Simulation summary

Pt2SnSTe4Se (Cm) | HSE03 (remark: doubtful: it includes the strain energy of another functional's geometry) | alloy formation enthalpy from the Cm parent compounds SnPt2SSe5 and SnPt2STe5: -6.042 meV/atom
Pt2SnSTe2Se3 (Cm) | HSE06+D3(BJ) (remark: doubtful: it includes the strain energy of another functional's geometry) | alloy formation enthalpy from the Cm parent compounds SnPt2SSe5 and SnPt2STe5: 10.38 meV/atom